First-principles data

At the r²SCAN level, an isolated sheet of CuNiO4 (+1% biaxial strain in its plane) shows a work function φ of 7.99 eV.

According to PBE+D3(BJ), MoSeTe (space group #160) has an electron band mass of 0.53 m_0.

At the HSE06@PBE level, an isolated sheet of Tl4O3 shows a calculated direct band gap of 2.111 eV.

At the GFN1-xTB (tight binding) level, Y3Si6N11 (space group #100) (at 6 GPa) shows a V/N of 11.9 Å^3/atom.

At the r²SCAN level, ZrSn3Se8 (space group #166) (on the lattice of ZrSn3S8) shows a calculated energy gap of 0.00 eV.

According to r²SCAN, InGaS3 (space group #12) (+1% biaxial strain in the (001) plane, other dimensions held) (remark: doubtful) has a direction-averaged hole mass mh (harmonic mean) of 1.028 m_0.

According to GGA-PBEsol, hcp La (+2.4% uniaxial strain along [11-20]) has a density of states N(E) averaged over approximately EF ± 0.2 eV of 1.835 states/eV per atom, a ⟨vF⟩ of 3.540 10⁵ m/s and a σ (uniaxial, tension positive) of 0.848 GPa.

According to LDA, Hf5CN4 (space group #166) (-1.5% biaxial strain in the (0001) plane) has a strain perpendicular to the (0001) plane of 1.267 %.